gas-phase reaction TiPh(OMe)3 → Ti(OMe)3 + Ph by ωB97M-V//PBE0-D3(BJ) (remark: not checked against measurements) → ΔrG (700 K, 1 bar) 139 kJ mol⁻¹